Calculated properties

At the RPBE level, platinum at the coincidence-lattice interface of rhodium (111) with the oxygen-terminated (0001) face of α-quartz SiO2 (1 solute per 0.81 nm², 13:4 surface unit cell match, twist angle 13.9°, SiO2 strain -1.5% and -1.5%) (remark: not checked against measurements; an idealized interface, with no sites tried inside the SiO2) shows a segregation energy from a substitutional site in bulk Rh (negative if bound) (most stable site) of -0.17 eV. According to r²SCAN, an O atom (bonded to 2 In and 1 Zn; 3.18 Å from the defect) at an O vacancy (charge +2; the missing O was bonded to 3 In; nearest metals In at 2.3 Å, In at 2.5 Å, In at 3.2 Å, In at 3.6 Å and In at 3.7 Å) in a-InZnO (In:Zn = 5:1) (remark: such values missed their lab check; a learned potential made the glass; includes a lasting rearrangement of the glass) has a quadrupole coupling C_Q of ¹⁷O of 3.54 MHz and a field-gradient asymmetry η of 0.50. According to TASK on r2SCAN+rVV10 geometries, 2H-stacked WSe2 (P63/mmc) in which phosphorus substitutes for 2.08% of the selenium atoms (impurity density 6.7×10²⁰ cm⁻³) (periodically doped bulk layered solid, neutral dopants, cell held at the pristine r2SCAN+rVV10 size and shape, no spin-orbit interaction) (remark: not checked against measurements) has a shift on doping of the lowest level into which the valence band edge splits of -0.589 eV, a spectral weight of the lowest level into which the valence band edge splits of 11 %, a shift on doping of the second-lowest level into which the valence band edge splits of 0.132 eV and a spectral weight of the second-lowest level into which the valence band edge splits of 89 %. At the r²SCAN level, a nearest-neighbor C_P–P_In pair in ZB InP (charge -1, C3v symmetry, local vibrational mode: the highest of 6, mainly a stretch of P-C) shows a share of the mode's kinetic energy (on the defect's C) of 0.79, a share of the mode's kinetic energy (on the defect's P) of 0.20 and an angle of the motion from a ⟨111⟩ direction (for the defect's C) of 0 degrees. According to r²SCAN, diffusion of the pair of substitutional F and a vacancy on N sites in bulk rock-salt TiN (remark: not checked against measurements) has a migration barrier of 2.93 eV. At the ωB97M-V with measured sublimation enthalpies level, conversion of one Pt(CH3)2(CO)2(g) with 2 NH3(g) to Pt(s), releasing 2 HCN(g), 2 CO(g) and 5 H2(g) (remark: this method missed its lab check) shows a reaction enthalpy at 298 K of 3.78 eV. According to optB88-vdW//rev-vdW-DF2, an adlayer of vtms on Al/Cu-terminated θ-CuAl2(101) (1.88 nm² cell, vtms: vinyltrimethylsilane, SiC5H12) (remark: not checked against measurements) has a mean adsorption energy per adsorbate (negative if bound) (0.5 per nm²) of -0.97 eV, a mean adsorption energy per adsorbate (negative if bound) (1.1 per nm²) of -0.95 eV, a mean adsorption energy per adsorbate (negative if bound) (1.6 per nm²) of -0.99 eV, a mean adsorption energy per adsorbate (negative if bound) (2.1 per nm²) of -1.03 eV and a mean adsorption energy per adsorbate (negative if bound) (2.7 per nm²) of -0.96 eV. According to r2SCAN+rVV10//rev-vdW-DF2, Rh(CH2CHCH2)3(ads) on O-precovered Rh(111) with an O areal density of 5.1 × 10^14 cm⁻² (surface cell area 1.57 nm²) (remark: the same calculation in rev-vdW-DF2 missed its lab check on clean surfaces; an adsorbed state may be short-lived; it may split as it lands; the slab's lower magnetic state isn't used; it binds differently on the clean surface) has a change in adsorption energy from the clean surface (positive if weaker) of 0.57 eV. At the binary-encounter-Bethe (BEB) theory on G0W0 levels//ωB97X-D3(BJ) level, gaseous Mo(NtBu)F (name: (tert-butylimido)fluoromolybdenum) (remark: not checked against measurements) shows a total electron-impact ionization cross section at 10 eV of 0.341 Å², a total electron-impact ionization cross section at 12 eV of 1.16 Å², a total electron-impact ionization cross section at 15 eV of 3.16 Å², a total electron-impact ionization cross section at 20 eV of 7.58 Å², a total electron-impact ionization cross section at 30 eV of 13.8 Å² and a total electron-impact ionization cross section at 50 eV of 18.9 Å². At the level of a mean-field microkinetic model on RPBE//rev-vdW-DF2 (worse than guessing on published processes), Ru thermal ALD on Ru(0001) with Ru(Me-amd)2(CO)2 as the precursor and (CH3)2NNH2 as the co-reactant (doses: 10 Pa for 2 s then 100 Pa for 10 s, with 5 s purges, Me-amd: N,N'-dimethylacetamidinate) (remark: this model missed its lab check; the precursor already loosens a ligand as it lands; the model has no sink for the precursor's carbon, so any that stays limits growth; no growth of Ru; that may be false, as this functional puts deposition too far uphill) shows a net Ru growth per cycle (300 °C) of 0.0077 atoms/nm² and a net Ru growth per cycle (400 °C) of 0.058 atoms/nm². At the rev-vdW-DF2 level, the band of the C-C stretch of CH2 bonded to C and O (mixed with the rock of CH2 bonded to C and O; one mode per cell) at the reacting site after the step O-HfCl3* + glycol → O-HfCl2(OCH2CH2OH)* + HCl (earlier: HfCl4 binds at O-H and loses Cl as HCl) on (101) surface of α-cristobalite SiO2 with 4.9 Q³ silanols/nm² (cell area 1.6 nm²) (remark: such values missed their lab check in r2SCAN+rVV10; the product may have lower forms) shows a harmonic wavenumber of 891 cm-1. At the r2SCAN on HSE06 geometries level, a nearest-neighbor Mg_Al–N_O pair in alpha-Al2O3 (charge -1, spin 1/2, about C1 symmetry, nucleus: Al with 1 N at 1.88 Å and 5 O at 1.88 to 1.97 Å, 1.88 Å from the atom with the most spin) shows a quadrupole coupling eQVzz/h of ²⁷Al of -5.82 MHz and a net spin on the atom (in its Voronoi cell) of 0.001 electrons.